{"formula": "w-AlN", "case": "Al-site Si, defect charge +1, conc. 1E20 cm-3, w/o free-carrier scattering, directional avg.", "xc": "r2SCAN + T-matrix and Boltzmann transport", "remark": "this method missed its lab check on dopants that give free carriers", "lattice thermal conductivity at 300 K with defect scattering from the mass difference only [W/m·K]": 344}
{"formula": "HCl adsorbed on the fluorinated wurtzite ZnO(10-10) surface with a surface F density of 11.9 nm⁻²", "case": "not dissociated, surface concentration 0.75E14 cm-2", "xc": "RPA+rSE@PBEsol//r2SCAN+rVV10", "remark": "not checked against measurements; probably bound too strongly, as single excitations are large; the surface is metastable, as it has a lower form; at best metastable, as a reacted form is lower in r2SCAN+rVV10", "adsorption energy (negative if bound) [eV]": -0.38}
{"formula": "dissociative electron attachment to gas-phase TaH2Cl3 yielding TaHCl3⁻ + H", "xc": "r2SCAN-D4//ωB97X-D3(BJ)", "remark": "not checked against measurements", "thermodynamic threshold energy at 0 K [eV]": 1.03}
{"formula": "zinc-blende AlAs", "sg": "F-43m", "case": "Zn on Al's site, charge -1, no free-carrier scattering, 1e20 defects/cm³", "xc": "r2SCAN + T-matrix and Boltzmann transport", "remark": "this method missed its lab check on dopants that give free carriers; the defect's scattering is probably a little low", "κ_lat(200 K) [W/m·K]": 69.8, "κ_lat(400 K) [W/m·K]": 38.3, "κ_lat(600 K) [W/m·K]": 26.6}
{"formula": "a rearranged form of amorphous Al2O3 with OH, after adsorbing 0.9 HCl per nm²", "case": "1.11 nm² cell", "xc": "r2SCAN+rVV10", "remark": "a rebuilt layer, which a real surface needn't reach; from a provisional projection; one patch of a glass that a learned potential made", "average ICOHP of the Cl-Al bonds for added Cl coordinated to 1 Al [eV]": -6.68, "mean ICOBI per Cl–Al bond, added Cl with 1 Al neighbours": 0.75}
{"formula": "β-Si3N4", "sg": "P63/m", "case": "H-P pair (H_i–P_Si), spin-polarized, total moment 0 μB at charge state +2 and 1 μB at charge state +1, not the lowest-energy structure but a metastable one at charge state +2", "xc": "r2SCAN meta-GGA", "remark": "a lower electronic state was found; it has rearranged away from the named sites; one charge is never the lowest (negative U); the pair isn't bound at some charges; the carrier changes its orbital on the way; one vibration describes it poorly; such barriers missed their lab check, and real ones can be far lower", "classical hole capture barrier at charge +1 from the configuration coordinate diagram [eV]": 0.41}
{"formula": "bare Al(100) following fluorine adsorption, 9.4 × 10¹⁴ cm⁻² F added", "case": "reaction 1/2 F2(g) → F(surface), 1.27 nm² surface cell", "xc": "rev-vdW-DF2//r2SCAN+rVV10", "remark": "r2SCAN+rVV10 missed its lab check; a rebuilt layer, which a real surface needn't reach", "mean energy change of the reaction on going from zero to this coverage [eV]": -4.53, "average reaction energy from 6.3 per nm² to this coverage [eV]": -4.55}
{"formula": "gaseous YCp⁻", "case": "doublet, anion of: (cyclopentadienyl)yttrium", "xc": "ωB97X-D3(BJ)", "vibrational zero-point energy [eV]": 2.230}